## strontium peroxide (SrO2) (C2/c)
r2SCAN meta-GGA results
nearest neighbours (O–O): 1.49 Å
nearest neighbours (Sr–O): 2.54 Å

## Zn2VN3 (Cmc21)
r2SCAN meta-GGA results
nearest neighbours (V–N): 1.77 Å
nearest neighbours (Zn–N): 2.01 Å

## Ca4OCl6 (P63mc)
r2SCAN meta-GGA results
nearest neighbours (Ca–O): 2.20 Å
nearest neighbours (Ca–Cl): 2.80 Å

## Ba2La2Cu2Ti2O11 (P4/mmm)
r2SCAN meta-GGA results
nearest neighbours (Ti–O): 1.84 Å
nearest neighbours (Cu–O): 1.97 Å
nearest neighbours (La–O): 2.52 Å
nearest neighbours (Ba–O): 2.80 Å